DFT (r2SCAN) run on barite (BaSO₄), (2 1 0) face finished: surface energy = 0.4 J/m2
DFT (r2SCAN) run on Pt5Cu3P2 in I4/mmm, (118) surface finished: surface energy = 1.2 J/m2
DFT (r2SCAN) run on Hf₇B₁₀N₂(101̄3) slab in P6̄m2, #187 finished: surface energy = 3.2 J/m2
DFT (r2SCAN) run on Pt₃Cd(2 2 1) slab in Pm3̄m, #221 finished: surface energy = 1.5 J/m2
r2SCAN+rVV10 run on CaCdIn₄Se₄S₄(1 0 0) slab in F4̄3m, #216 finished: surface energy = 0.5 J/m2
DFT (r2SCAN) run on Co8Ge in I4/mmm, (411) surface finished: surface energy = 2.1 J/m2
DFT (r2SCAN) run on ordered NaAgGa₀.₂₅Al₁.₇₅O₄(011̄1) slab in P3m1, #156 finished: surface energy = 0.9 J/m2
DFT (r2SCAN) run on N-wollastonite (YSiO₂N) in C2/c, #15, (1 1 1̄) face finished: surface energy = 1.4 J/m2
DFT (r2SCAN) run on W₈C₇(101̄0) slab in P6̄m2, #187 finished: surface energy = 3.1 J/m2
r2SCAN+U+rVV10 run on NaCrF₆(1 1 0) slab in P4₂/mcm, #132 finished: surface energy = 0.3 J/m2
r2SCAN+rVV10 run on Li2PbTeO6 in Pnn2, (100) surface finished: surface energy = 1.1 J/m2
DFT (PBEsol) run on CoGaAs(0001) slab in R3̄m, #166, no spin finished: surface energy = 0.7 J/m2
DFT (r2SCAN) run on CuV2O6 in Pbam, (110) surface finished: surface energy = 0.4 J/m2
DFT (r2SCAN) run on Sr16Bi8Sc7RhO48 in P-1, (010) surface (remark: may be polar) finished: surface energy = 1.2 J/m2
DFT (r2SCAN) run on Ca₃Sc₈ThO₁₆(0 1 1) slab in Pmn2₁, #31 finished: surface energy = 1.2 J/m2
DFT (r2SCAN) run on Al₃TaN₄(101̄0) slab in P6₃mc, #186 finished: surface energy = 2.3 J/m2
r2SCAN+U run on Cu₂MgO₄(1 0 3) slab in I4₁/amd, #141 finished: surface energy = 1.1 J/m2
DFT (r2SCAN) run on SnMoO4 in P213, (100) surface (remark: perhaps lowered by a distortion) finished: surface energy = 0.2 J/m2
DFT (r2SCAN) run on SrB₂C₂(1 0 3) slab in I4/mcm, #140 finished: surface energy = 1.4 J/m2
DFT (r2SCAN) run on TaMo5N9 in Cm, (012) surface finished: surface energy = 2.1 J/m2
r2SCAN+rVV10 run on RaAg₂GeS₄(1 0 1) slab in I222, #23 finished: surface energy = 0.6 J/m2
DFT (r2SCAN) run on V₄Mn₃Fe(2 1 1) slab in Im3̄m, #229 finished: surface energy = 2.5 J/m2
DFT (r2SCAN) run on ordered Ta₀.₅Nb₀.₅(1 0 0) slab in Cmmm, #65 finished: surface energy = 2.5 J/m2
DFT (r2SCAN) run on A15 Mo3Ge in Pm-3n, (111) surface finished: surface energy = 2.8 J/m2